When a (10-10) slab of Cl6Cs2Sn (P-3m1, #164) (6.2 Å film) is calculated with vdW-DF2, the electron affinity is 3.7 eV.
When a substitutional Pb impurity at the Mg site (Pb_Mg) in Cu5Mg (F-43m, #216) (1 in 4) is calculated with GAM, the DOS within ~0.4 eV of EF is 0.331 states/eV per atom.
When a (010) slab of Fe2Hf3Si4 (C2/m, #12) (3.9 Å film) is calculated with DFT (r2SCAN), the DOS within ~0.2 eV of EF is 0.387 states/eV per atom, the spin polarization near EF is -7.98 % and the max. atomic spin moment ms is 2.464 Bohr magnetons.
We ran HSE06+D3 on BrRhTe (C2/m, #12) and found that its mean spacing of neighbouring layers is 5.984 Å.
When La substituting for Mo in VMoO5 (P4/n) (1 in 4) is calculated with DFT-PBEsol, the substitution energy is -3.0 eV.
When a neutral Ir-on-Li antisite defect (Ir_Li) (site 2 of 2) in IrLi3O4 (P-1, #2) (32-atom cell) is calculated with DFT-PBEsol (remark: doubtful), the net spin magnetic moment per cell is 0.293 Bohr magnetons and the max. atomic spin moment ms is 0.661 Bohr magnetons.
When TaRu3Al2 (P4/mmm) is calculated with PBEsol+DMFT, the largest long-lived d-shell local moment in the paramagnetic state is 0.054 Bohr magnetons, the largest instantaneous d-shell magnetic moment is 1.452 Bohr magnetons and the quasiparticle mass renormalisation is 1.108.
When a neutral S monovacancy (V_S) (site 3 of 7) in Cd3HgS7Zn3 (R3m, #160) (42-atom cell, from the pure elements) is calculated with hybrid DFT (HSE06) (remark: doubtful: it includes the strain energy of another functional's geometry), the energy of formation is 2.0 eV.
When a (100) slab of CGeY3 (Cmcm, #63) (5.5 Å film) is calculated with DFT (r2SCAN), the average nearest-neighbor distance ⟨dNN⟩ is 2.475 Å, the vertical distance between the film's topmost and bottommost nuclei is 4.351 Å and the minimum distance between any two atoms is 2.320 Å.
When B substituting for C in SnSi3CGe3 (Pmm2) (1 in 4) is calculated with SOGGA (remark: doubtful: it includes the strain energy of another functional's geometry), the substitution energy is -1.0 eV.
When a (11-20) slab of F6PdSr (R-3m, #166) (3.6 Å film) is calculated with optB88-vdW, the computed band gap is 2.3 eV.
When the (100) surface of Mg2AgGaSe4 (I-42m) (14.9 Å film) is calculated with DFT (r2SCAN), the ionization energy is 6.1 eV.
When a neutral Si monovacancy (V_Si) (6-fold site) in Nb10Si7 (P-31m, #162) (34-atom cell, Nb-rich) is calculated with DFT (r2SCAN), the energy of formation is -0.1 eV.
We ran DFT (r2SCAN) on a (010) slab of CoFe3Mn (Cm, #8) (5.9 Å film) and found that its magnetic moment per atom is 2.8 μ_B/atom.
We ran r2SCAN+SOC on a neutral C vacancy in Ti3Nb2CN4 (I4mm) (50-atom cell) and found that its DOS within ~0.4 eV of EF is 0.412 states/eV per atom.
When ordered SrHf0.5Zr0.5O3 (P4/m, #83) is calculated with BLYP, the hole conductivity effective mass (directional harmonic mean) is 1.299 m_0 and the maximum phonon frequency at Γ (simulation cell) is 736.9 cm-1.